DFT results

Crystal, Space group, System, Method, Remark, Result
Rh(100) with one Rh atom 3.7 Å below the surface replaced by B, -, structural relaxation displaces boron from the site, rev-vdW-DF2, this method missed its lab check on pure metals, "substitutional impurity formation energy (μ_B set by gaseous BH₃ minus 3/2 H₂, μ_Rh by bulk solid Rh) 0.21 eV"
third saddle point on the path by which the OH⁻ anion cleaves the Si–N bond of the silicon nitride model compound Si(NH₂)₃-NHSiH₃ in water, -, "3 further explicit waters, etchant at 1 mol/L, associative path; at this point: Si-N breaks", B3LYP-D4/C-PCM, -, Si–N distance to the leaving group 2.487 Å; magnitude of the unstable-mode frequency 124 cm⁻¹
gas-phase reaction Ti(CH3CH(CH3)O)4 → Ti(CH3CH(CH2)O)(CH3CH(CH3)O)2 + CH3CH(CH3)OH, -, -, RPBE//PBE0-D3(BJ), the same calculation in ωB97M-V missed its lab check on main-group barriers, enthalpy of activation at 298 K for a single step 197.2 kJ/mol
clean Ru(0001) surface, -, "reaction Hf(NEtMe)4 → C12H31HfN4* + H* (by C-H scission; Hf(NEtMe)4 = tetrakis(ethylmethylamido)hafnium) at a full inhibitor layer of trimethoxy(propyl)silane (bound by Si(nPr)(OMe)3 → SiC6H15O3* + ½ H2; 1.9 per nm²), less one molecule per cell,, 1.57 nm² periodic slab, gas held at 10 Pa", transition-state theory on r2SCAN+rVV10, not checked against measurements; assumes that the H is carried off; with estimated vibrations, "log10 of the net turnover frequency in s⁻¹ at 150 °C, neglecting competing reactions 2.5; log10 of the net turnover frequency in s⁻¹ at 250 °C, neglecting competing reactions 3.9; log10 of the net turnover frequency in s⁻¹ at 350 °C, neglecting competing reactions 4.0"
gas-phase ion-pair formation e⁻ + GaMe(dmae) → GaMe⁺ + dmae⁻ + e⁻, -, dmae: 2-dimethylaminoethoxo, B2GP-PLYP-D3(BJ)//ωB97X-D3(BJ), not checked against measurements, reaction threshold energy from thermochemistry at 0 K 8.97 eV
Y_Hf point defect in suspended monolayer 1T-HfS₂, -, -, HSE06 hybrid DFT, "a shallow level, mostly set by the cell's size; depends on the cell's size; such values missed their lab check", (0/−) CTL above the VBM 0.26 eV; (0/−) CTL below the CBM 1.92 eV; CTL (0/-1) w.r.t. vacuum -6.80 eV
amorphous InGaZnO₄ (a-InGaZnO₄), -, "O atom (bonded to 2 In, 1 Ga and 1 Zn; 3.34 Å from the defect) at an O vacancy (charge +2; the missing O was bonded to 3 In and 1 Ga; nearest metals In at 2.2 Å, Ga at 2.2 Å, In at 2.4 Å, In at 2.9 Å and Zn at 3.5 Å)", r2SCAN meta-GGA, such values missed their lab check; a learned potential made the glass, C_Q(¹⁷O) -2.15 MHz; asymmetry parameter η of the electric field gradient tensor 0.62
"amorphous MoO₃ with an OH density of 4.1 nm⁻², as a model of native Mo oxide", -, "reaction O-H* + Hf(NO3)4 → O-Hf(NO3)3* + HNO3, 1.46 nm² periodic slab, gas held at 10 Pa", transition-state theory on ωB97M-V//r2SCAN+rVV10, r2SCAN+rVV10 missed its lab check on sticking probabilities; one patch of a glass that a learned potential made, Arrhenius parameter Ea for the rate constant from the adsorbed state at 250 °C 0.68 eV; log10 of the rate constant from the adsorbed state in s⁻¹ at 250 °C 7.6; log10 of the reaction probability per surface collision at 250 °C -2.8
single Mg atom on freestanding 1H-MoTe₂ monolayer with one Te vacancy in the top Te layer, -, -, rev-vdW-DF2 on r2SCAN+rVV10 geometries, not checked against measurements; assumes that the spin changes freely, "activation energy for passing through the sheet from above, starting from the landing site 2.97 eV; permeation barrier through the sheet from the lower side, relative to the adsorption site where the atom lands 1.36 eV"
NiSi, Pnma, "Si migration by the vacancy mechanism, self-diffusion, axes b < a < c", optB86b-vdW on r2SCAN geometries, not checked against measurements; activation energies built on it missed their lab check, diffusion barrier along [010] 1.39 eV; upper bound on the migration barrier for three-dimensional diffusion 1.50 eV
amorphous In-Zn mixed oxide with a molar In-to-Zn ratio of 5:1, -, "O atom (bonded to 4 In at 2.11 to 2.34 Å), quenched sample no. 1, free of defects", r2SCAN meta-GGA, such values missed their lab check; a learned potential made the glass, C_Q(¹⁷O) 2.70 MHz; asymmetry parameter η of the electric field gradient tensor 0.76
gas-phase reaction TeMe2 + H2O → TeMe(OH) + CH4, -, -, transition-state theory on ωB97M(2)//PBE0-D3(BJ), not checked against measurements; the barrier from the reactants' complex may be much higher, "log10(k′/s⁻¹), with k′ the pseudo-first-order rate constant at 100 Pa co-reactant and 200 °C -26.2; log10(k′/s⁻¹), with k′ the pseudo-first-order rate constant at 100 Pa co-reactant and 300 °C -21.1; log10(k′/s⁻¹), with k′ the pseudo-first-order rate constant at 100 Pa co-reactant and 400 °C -17.5"
sapphire (Al₂O₃), -, "oxygen-site vacancy, total spin moment of 1 μB in the -1 charge state and 0 μB in the -2 charge state", HISS, one charge is never the lowest (negative U); such values missed their lab check, PL band width W(0 K) for hole capture by the -2 state 0.73 eV
gas-phase dissociative electron attachment e⁻ + GeH2(OMe) → GeH2⁻ + OCH3, -, -, CCSD(T)//ωB97X-D3(BJ), not checked against measurements, reaction threshold energy from thermochemistry at 0 K 1.60 eV
surface reaction CH₃C(CH₂)(CH₃)N_ads → CH₃C(CH₂)CH₃_ads + N_ads on single-crystal Mo(111), -, -, rev-vdW-DF2, -, "C–N distance in the transition state, breaking bond 2.02 Å; imaginary frequency of the transition state (magnitude, rigid slab) 266 cm⁻¹; net Bader charge of the adsorbate at the transition state -1.43 e; zero-point energy correction to the forward activation energy -0.04 eV"
organosilicate glass (SiCOH) with two methyl groups to three Si (modelled as Si27C18O45H54), -, "one triplet O2 molecule, at one cell's lowest site, centred 2.82 Å from the nearest atom of the undisturbed glass, closest contact O to H 2.61 Å", rev-vdW-DF2 on r2SCAN+rVV10 geometries, not checked against measurements; the glass is a bond-switching model; the search can miss sites where the gas takes an electron or reacts, energy of solution from the gas phase (negative if energetically favourable) -0.24 eV